{"compound": "OH-terminated α-cristobalite SiO2(101) bearing 4.9 single Si–OH groups per square nanometer", "system": "Ga atom (in C4H11GaN2; bonded to 2 N, and to 2 O of the surface) of the adsorbed product of the step O-Ga(NMe2)2* + H → O-Ga(NMe2)(NMeCH2)* + H2 (earlier: Ga(NMe2)3 monomer binds at O-H and loses NMe2 as HNMe2), surface coverage 0.61 nm⁻²", "method": "r2SCAN on r2SCAN+rVV10 geometries", "remark": "the product may have lower forms", "Ga Bader charge (ground state) [e]": 1.79, "Bader charge on Ga in the core-hole state, including the charge of the hole [e]": 2.14, "ΔN_Bader of the adsorbate (core-hole state minus ground state, overestimates charge transfer)": 0.26}
{"compound": "gas-phase reaction Si(OCH3)4 + N2H4 → Si(NHNH2)(OCH3)3 + CH3OH", "method": "ωB97M-V//ωB97X-D3(BJ)", "Eckart κ(T) for the highest transition state at T = 100 °C": 2.4, "Eckart κ(T) for the highest transition state at T = 200 °C": 1.7, "Eckart κ(T) for the highest transition state at T = 300 °C": 1.4, "Eckart κ(T) for the highest transition state at T = 400 °C": 1.3}
{"compound": "amorphous In-Ga-Zn oxide (In:Ga:Zn = 2:3:1)", "system": "O atom (bonded to 1 In, 1 Ga and 1 Zn; to 2 In, 1 Ga and 1 Zn without the defect; 3.75 Å from the defect) at an O vacancy holding one H (charge +1; as H on metal; the missing O was bonded to 2 Ga and 1 Zn; nearest metals Ga at 1.7 Å, Ga at 1.7 Å, Zn at 2.6 Å, Ga at 3.5 Å and Zn at 3.5 Å)", "method": "r2SCAN meta-GGA", "remark": "not checked against measurements; a learned potential made the glass; includes a lasting rearrangement of the glass; without the cell's charged background, about 0.2 eV higher per unit of positive charge; with the core hole its sign may differ", "initial-state oxygen 1s core-electron binding energy minus its mean value in the film without defects [eV]": 0.09, "O 1s BE shift (initial state only, same atom, defective minus pristine) [eV]": -0.17}
{"compound": "splitting of adsorbed NiCl2 into adsorbed NiCl and one chlorine adatom on Si-terminated NiSi2(111) with silicon predeposited at an areal density of 15.6 atoms/nm²", "system": "1.15 nm² surface supercell", "method": "r2SCAN+rVV10//rev-vdW-DF2", "remark": "this method puts whole depositions too far uphill; an adsorbed state may be short-lived; it may split as it lands", "ΔE of reaction with adsorbates at infinite separation [eV]": -0.40}
{"compound": "the reaction HCOOH* → HCO* + OH* on Ru(10-15) precovered with 8.9 CO per nm²", "system": "1.35 nm² cell", "method": "RPBE//rev-vdW-DF2", "remark": "the layer rearranges into a higher form than its reference, and a lower one may exist; the barrier may be too high, as the path starts above the reactants' lowest state; the search may have missed a lower arrangement of the layer; the reactant is unbound in this method, so this means little", "activation energy from the adsorbed reactant [eV]": 1.47}
{"compound": "amorphous indium gallium zinc oxide with an atomic ratio of In:Ga:Zn = 1:3:6", "system": "Zn atom (bonded to 4 O at 1.92 to 2.04 Å), defect-free, melt-quenched sample 5", "method": "LAK on r2SCAN geometries", "remark": "such values missed their lab check; a learned potential made the glass", "⁶⁷Zn NQCC (C_Q) [MHz]": 22.1}
{"compound": "FeCl2(10-14)", "system": "reaction Fe* + Cl* + CH4(g) → Fe(CH3)* + HCl(g) at a top Fe atom (originally bonded to 5 Cl), surface unit cell of 1.50 nm²", "method": "rev-vdW-DF2//r2SCAN+rVV10", "remark": "not checked against measurements; its electronic state is in doubt", "reaction energy of the ligand uptake step [eV]": 2.37}
{"compound": "interstitial H in amorphous In-Ga-Zn oxide (In:Ga:Zn = 5:1:6)", "system": "mean over samples, Fermi level at the conduction band minimum, against ½H2", "method": "r2SCAN meta-GGA", "remark": "a learned potential made the glass; the activation energy is too high, to judge by measurements", "E_f + Em (lowest formation energy, long-range migration barrier), q = +1 [eV]": -0.25}